Simulation summary

Co$_{5}$SiB$_{2}$ in I4/mcm
functional: DFT-r2SCAN
magnetic moment: 0.68 Bohr magnetons per atom

Na$_{2}$CdAcF$_{8}$ in Pmmm
functional: DFT-r2SCAN
magnetic moment: 0.08 Bohr magnetons per atom

Tl$_{3}$Cr$_{2}$PuSe$_{6}$ in C2/m
functional: r²SCAN+rVV10
magnetic moment: 0.92 Bohr magnetons per atom

BaAu$_{2}$SbSe$_{4}$ in I222
functional: r²SCAN+rVV10
magnetic moment: 0.11 Bohr magnetons per atom